Formula; Symmetry; Case; Method; Remark; Result
diffusion of the interstitial C along the Σ5 (310)[001] symmetric tilt grain boundary in θ-CuAl2; -; -; RPBE; "not checked against measurements; some host atoms leave their sites in the lowest form"; "migration barrier (along [001]) 0.53 eV; migration barrier (along [1-30]) 1.73 eV; migration barrier in the easiest direction minus the bulk's -0.24 eV; migration barrier in the easiest direction minus the bulk's, plus the segregation energy -0.47 eV"
rutile O2Ti; P4_2/mnm; Ir-on-Ti substitution (Ir_Ti), net magnetization 2 μB (q = +1), 1 μB (q = 0); HISS + one-dimensional multiphonon theory with HSE06 coupling; "depends on the cell's size; other routes probably dominate; depends on where the coupling is taken; such values missed their lab check badly, and real capture can be far faster"; direct multiphonon capture cross-section at 300 K (electron capture at charge +1) 7.6e-23 cm²
an extra Ge atom in organosilicate glass (SiCOH) with CH2 as a quarter of its bridges; -; mean over cells' lowest sites; r²SCAN+rVV10 on r²SCAN geometries; "not checked against measurements; the glass is a bond-switching model"; "transition level above valence band (+2/+1) 0.95 eV; transition level above valence band (+1/0) 1.45 eV"
interstitial H near the interface of SiO2 on relaxed Si0.25Ge0.75(001); -; 1.5 Å inside a-SiO2 from interface 2, coordinated by 1 O (q = +1) or 1 Si (q = -1); TASK; "one site in one model; the H stays a proton, with its electrons on the stack's own atoms; the same calculation in HSE06 missed its lab check"; transition level above valence band of Si0.25Ge0.75 (+1/0) 0.06 eV
amorphous InZnO_x (In/Zn = 1/2); -; "Zn atom (neighbours O at 1.91, 1.99 and 2.11 Å; H at 1.63 Å; nearest metal Zn at 2.67 Å; 1.63 Å from the defect) at an O vacancy holding one H (charge +1; as H on metal; the missing O was bonded to 1 In and 3 Zn; nearest metals Zn at 1.9 Å, Zn at 1.9 Å, In at 2.4 Å, Zn at 2.8 Å and In at 3.0 Å)"; HSE06 ΔSCF on r²SCAN geometries; "not checked against measurements; a learned potential made the glass; includes a lasting rearrangement of the glass; without the cell's charged background, about 0.2 eV higher per unit of positive charge"; core-level Zn 2p binding-energy shift (relative to its element's mean in the defect-free film) 0.40 eV
AlN(0001) with 0.75 ML NH2 and 0.25 ML NH3 together capping every top Al atom; -; "F atom (in C4HF5; bonded to C; F-C 1.39 Å; one of 3 alike) of reacted hexafluorobutadiene (split into C4HF5 (with H from the slab, on N) and F (with no bond to the surface)), adsorption density 1.00 nm⁻²"; PBEsol ΔSCF on r²SCAN+rVV10 geometries; "not checked against measurements; the slab has an unscreened polarization field; other products may be lower"; core-level F 1s binding-energy shift (relative to F bonded to C in gaseous C4F6, a mean over 6 such atoms) -4.23 eV
Al/H co-substituted polar orthorhombic HfO2, Al at 3.12% of the cation sublattice and H at 1.56% of the anion sublattice; -; stress-free boundary conditions, one quasirandom Hf31AlO63H simulation cell, whole-cell polarization switching that swaps polar and spacer layers; PBEsol; "not checked against measurements; another path to the same state is lower"; switching barrier 91.1 meV per formula unit
β-Si3N4(0001) surface terminated with 6.0 NH2 and 6.0 NH per nm²; -; "band of the C-C stretch of CH bonded to two C and Ru (mixed with the bend of CH bonded to two C and Ru; 2 modes per cell) at the reacting site after the step N-H* + Ru(EtCp)(dmpd) → N-Ru(EtCp)* + Hdmpd (dmpd = 2,4-dimethylpentadienyl), cell area 1.5 nm²"; PBEsol; the product may have lower forms; mean length of the stretching bonds 1.440 Å
H transfer to the surface, Mo((CH3)3CN)2(N(CH3)2)2* → Mo(CH3C(CH2)(CH3)N)((CH3)3CN)(N(CH3)2)2* + H*, on the (110) surface of molybdenum carrying 5.7 preadsorbed CH3 per nm²; -; surface cell area 1.75 nm²; harmonic transition-state theory on rev-vdW-DF2; "this method missed its lab check on clean surfaces' barriers; getting through the layer probably has a higher barrier; may be too fast, as any rise to the separated fragments isn't counted"; "log10 of the forward rate constant in s⁻¹ (200 °C) -3.0; log10 of the forward rate constant in s⁻¹ (300 °C) -1.6; log10 of the forward rate constant in s⁻¹ (400 °C) -0.5; log10 of the reaction probability per collision from the gas (300 °C, if the layer doesn't block it) -13.7"
In2O3 in the amorphous state; -; "O atom (bonded to 4 In; 2.47 Å from the defect) at interstitial H (charge -1; as H on metal; nearest metals In at 1.7 Å, In at 2.2 Å, In at 2.6 Å, In at 2.8 Å and In at 2.9 Å)"; r2SCAN; "such values missed their lab check; a learned potential made the glass; usually not the lowest form at this charge"; "quadrupole coupling C_Q of ¹⁷O 1.21 MHz; field-gradient asymmetry η 0.48"
diamond (C); -; Mn on C's site, charge 0, spin 1/2, about D2d symmetry, nucleus: Mn with 12 C at 1.76 to 2.57 Å, part of the defect and with the most spin; HSE06; -; "net spin on the atom (in its Voronoi cell) 1.081 electrons; net s spin on the atom (in its PAW sphere) 0.010 electrons; net p spin on the atom (in its PAW sphere) -0.016 electrons; net d spin on the atom (in its PAW sphere) 1.085 electrons"
wurtzite GaN; P6_3mc; F–In complex (F_N–In_Ga), lowest-energy structure taken separately for each charge; HSE06; not checked against measurements; "relaxation volume (charge +2, Fermi level at the valence band top) 13.2 Å³; relaxation volume (charge +2, Fermi level at the conduction band bottom) 25.4 Å³; slope of the formation energy with tensile biaxial strain in the (001) plane (charge +2, Fermi level at the valence band top) -302 meV/%; slope of the formation energy with tensile strain under uniaxial stress along [100] (charge +2, Fermi level at the valence band top, minimum over orientations) -118 meV/%; slope of the formation energy with tensile strain under uniaxial stress along [100] (charge +2, Fermi level at the valence band top, maximum over orientations) -95 meV/%"